Simulation summary

formula, space group, theory, field gradient Vzz (Rb) [×10²¹ V/m²], field gradient's asymmetry (Rb), quadrupole coupling size (Rb) [MHz], highest NQR line (Rb) [MHz], field gradient Vzz (W) [×10²¹ V/m²], field gradient's asymmetry (W)
Rb2WBr4Cl2, C2/m, r²SCAN+U+rVV10, 0.74, 0.77, 2.38, 1.30, 25.2, 0.71